Task: estimate the r2SCAN result for the (10-1) surface of Ag5In5Sn2(SO4)12 (P2/m).
Answer: surface energy γ 0.36 J/m^2

Task: estimate the r2SCAN result for the (110) facet of orthorhombic MgAl$_{2}$SiN$_{4}$ (Pmn2$_{1}$, No. 31).
Answer: surface energy γ 2.14 J/m^2

Task: estimate the r2SCAN result for the (10$\bar{1}$1) facet of hexagonal CuAs (P6$_{3}$/mmc, No. 194).
Answer: surface energy γ 0.57 J/m^2

Q: What does r2SCAN give for the (01$\bar{1}$) facet of triclinic YSc$_{2}$Ge$_{6}$SbTe$_{12}$ (P$\bar{1}$, No. 2)?
A: The surface energy γ is 0.24 J/m^2.

Q: What does r2SCAN give for the (120) facet of orthorhombic MgSiAs$_{2}$ (Pna2$_{1}$, No. 33)?
A: The surface energy γ is 0.66 J/m^2.

Task: estimate the r2SCAN result for the (10-10) surface of wurtzite ZnS (P63mc).
Answer: surface energy γ 0.50 J/m^2

Task: estimate the r2SCAN result for the (100) facet of monoclinic Rb$_{9}$Cu$_{9}$W$_{2}$S$_{13}$ (P2$_{1}$, No. 4).
Answer: surface energy γ 0.04 J/m^2

Q: What does r2SCAN give for the (001) facet of orthorhombic FeIrSi (Pnma, No. 62)?
A: The surface energy γ is 2.69 J/m^2.

Task: estimate the r²SCAN+rVV10 result for the (101) facet of tetragonal KLi$_{2}$VTe$_{4}$ (I$\bar{4}$2m, No. 121).
Answer: surface energy γ 0.28 J/m^2

Task: estimate the r2SCAN result for the (010) surface of AlHfTaO6 (Pbcn).
Answer: surface energy γ 1.47 J/m^2

Task: estimate the r2SCAN result for the (31$\bar{1}$) facet of monoclinic PbLa$_{8}$Ta$_{3}$O$_{21}$ (C2/m, No. 12) (remark: perhaps lowered by a distortion).
Answer: surface energy γ 1.02 J/m^2

Task: estimate the r2SCAN result for the (100) facet of triclinic Ba$_{31}$CaTi$_{7}$SiN$_{32}$ (P1, No. 1) (remark: may be polar).
Answer: surface energy γ 0.62 J/m^2

Q: What does r²SCAN+rVV10 give for the (120) facet of orthorhombic CdBe$_{3}$Se$_{4}$ (Pmn2$_{1}$, No. 31)?
A: The surface energy γ is 0.55 J/m^2.

Task: estimate the r2SCAN result for the (210) surface of Mg3Hg(SO4)4 (P-4m2).
Answer: surface energy γ 0.35 J/m^2

Q: What does r²SCAN+rVV10 give for the (021) facet of orthorhombic Tl$_{3}$AgI$_{4}$ (Pmmn, No. 59)?
A: The surface energy γ is 0.29 J/m^2.

Q: What does r²SCAN+rVV10 give for the (0001) facet of trigonal Zr$_{2}$CI$_{2}$ (P$\bar{3}$m1, No. 164)?
A: The surface energy γ is 0.17 J/m^2.

Q: What does r²SCAN+D4 give for the (10-10) surface of BN (P63mc)?
A: The surface energy γ is 2.79 J/m^2.

Task: estimate the r2SCAN result for the (001) surface of Ti4PtAuC3 (P21/m).
Answer: surface energy γ 0.91 J/m^2

Q: What does r2SCAN give for the (11$\bar{3}$) facet of triclinic Dy$_{15}$AsO$_{24}$ (P1, No. 1)?
A: The surface energy γ is 1.07 J/m^2.

Q: What does r²SCAN+U+rVV10 give for the (001) surface of Na3Co7O14 (Cm)?
A: The surface energy γ is 0.69 J/m^2.

Task: estimate the r²SCAN+rVV10 result for the (01-11) surface of Ga5AlSb5As (P3m1).
Answer: surface energy γ 0.73 J/m^2

Task: estimate the r2SCAN result for the (001) facet of tetragonal Mo$_{3}$Sn (P4/nmm, No. 129).
Answer: surface energy γ 0.36 J/m^2

Task: estimate the r²SCAN+rVV10 result for the (11$\bar{2}$0) facet of trigonal Cs$_{2}$Sc$_{4}$O$_{7}$ (P$\bar{3}$1m, No. 162).
Answer: surface energy γ 0.86 J/m^2

Task: estimate the r2SCAN result for the (111) surface of SrO2·8H2O (P2/c).
Answer: surface energy γ 0.37 J/m^2

Q: What does r2SCAN give for the (101) surface of ZrAs2 (Pnma)?
A: The surface energy γ is 1.09 J/m^2.

Q: What does r2SCAN give for the (111) facet of monoclinic W$_{2}$O$_{5}$ (C2/c, No. 15)?
A: The surface energy γ is 1.12 J/m^2.

Task: estimate the r2SCAN result for the (11$\bar{1}$) facet of monoclinic Ba$_{2}$Ca$_{3}$Si$_{2}$N$_{6}$ (C2/c, No. 15).
Answer: surface energy γ 0.90 J/m^2

Task: estimate the r2SCAN result for the (112) facet of orthorhombic VW$_{2}$B$_{4}$ (Immm, No. 71).
Answer: surface energy γ 2.29 J/m^2

Q: What does r2SCAN give for the (01-14) surface of Zr6Ni7Sn6 (P3m1) (no spin)?
A: The surface energy γ is 1.92 J/m^2.

Task: estimate the r2SCAN result for the (331) surface of YCu4Au (F-43m).
Answer: surface energy γ 1.64 J/m^2

Task: estimate the r²SCAN+rVV10 result for the (102) facet of tetragonal Sr$_{2}$CaF$_{6}$ (I4/mmm, No. 139).
Answer: surface energy γ 0.63 J/m^2

Task: estimate the r2SCAN result for the (201) facet of monoclinic V$_{2}$Mo$_{2}$C$_{3}$ (C2/m, No. 12).
Answer: surface energy γ 2.31 J/m^2